Q: What does HISS+SOC give for the (11-20) surface of InGa3P3Sb (space group P3m1) (6.0 Å film)?
A: The IP is 5.75 eV.

Q: What does HSE06 give for a thin film exposing the (100) face of TlInSe (about 11 Å thick (on the ordered crystal's own axes), with K for the outermost Tl)?
A: The IP is 2.36 eV.

Q: What does HSEsol give for the (001) surface of CaCoF4 (space group I41/a) (8.2 Å film)?
A: The IP is 7.44 eV.

Q: What does r2SCAN give for the (100) surface of Cd3Hg2S5 (space group Imm2) (8.3 Å film)?
A: The IP is 6.06 eV.

Task: estimate the r2SCAN result for a sheet of CaTlI3.
Answer: IP 6.24 eV

Q: What does PBEsol give for the (100) facet of Rb2CuAuCl2Br4 (space group I4/mmm) (14.8 Å film)?
A: The IP is 5.99 eV.

Q: What does PBEsol give for the (010) facet of RaAg2SnSe4 (space group I222) (11.3 Å film)?
A: The IP is 5.06 eV.

Task: estimate the HSE06 result for the (010) facet of Yb2OS2 (space group P2_1/c) (13.4 Å film) (remark: 4f levels left out).
Answer: IP 6.44 eV

Q: What does HSE06 give for the (11-20) facet of Pb3Sn2STe4 (space group R3m) (4.4 Å film)?
A: The IP is 5.06 eV.

Task: estimate the mTASK result for the (100) surface of In3Al2P4As (space group C2) (13.6 Å film).
Answer: IP 4.46 eV

Q: What does rSCAN give for the (10-10) facet of Ga3As2Sb (space group P31m) (6.2 Å film)?
A: The IP is 5.47 eV.

Task: estimate the BLYP result for a thin film exposing the (110) face of B4CO4 (about 12 Å thick (on the ordered crystal's own axes), with Se for the outermost O).
Answer: IP 5.01 eV

Task: estimate the HSE06+D3 result for a nanosheet of SnPtS2Se2 (space group C2/m) (1 layer) (remark: doubtful).
Answer: IP 6.18 eV

Task: estimate the TM result for P substituting for S (site 2 of 5) in a sheet of ZrSn4S10 (1 in 20) (remark: doubtful).
Answer: IP 6.34 eV

Task: estimate the HISS result for the (100) facet of BaH2TeO2F4 (space group Pmn2_1) (12.3 Å film).
Answer: IP 8.40 eV

Q: What does LDA give for a sheet of As2OS2 (space group P1) (1 layer)?
A: The IP is 5.53 eV.

Task: estimate the PBEsol result for the (100) facet of alpha-sodium monouranate (8.5 Å film).
Answer: IP 5.69 eV

Task: estimate the r2SCAN result for the (11-20) facet of B4PAsSb2 (space group R3m) (7.0 Å film).
Answer: IP 5.25 eV

Task: estimate the r2SCAN result for the (001) facet of orthorhombic antiperovskite Sr3SiO (3.5 Å film).
Answer: IP 2.52 eV

Task: estimate the MS1 result for the (010) facet of monoclinic Sr2ScSbO6 (11.4 Å film).
Answer: IP 6.05 eV

Task: estimate the HSEsol result for the (10-10) surface of Ba2SrS3 (space group P-3m1) (3.8 Å film).
Answer: IP 4.04 eV

Task: estimate the HISS+SOC result for the (110) surface of InGa2Sb3 (space group Cmc21) (4.3 Å film).
Answer: IP 5.59 eV

Task: estimate the HLE17 result for a sheet of BaSeS (space group Cmcm) (1 layer).
Answer: IP 6.13 eV

Task: estimate the HISS result for a nanosheet of SrTl2O2 (space group R-3m) (3 layers).
Answer: IP 5.71 eV